Calculated properties

[PBE] TiVO₄(100) slab in Cmmm, thickness t = 6.5 Å: maximum local spin moment = 0.713 μB
[PBEsol] CuPt-ordered Ga₂PAs(11-20) slab in R3m, thickness t = 3.9 Å: ionisation energy = 5.41 eV
[PBE] TiNbO4 in Cmmm, (010) surface, 13.6 Å film: N(E) within ~0.2 eV of EF = 0.603 states/eV per atom
[PBEsol] InGaP₂(11-20) slab in P3m1, thickness t = 4.0 Å: mean distance to the closest neighbouring atom = 2.340 Å, film thickness measured between the outermost atomic centers = 2.629 Å, shortest interatomic contact = 2.290 Å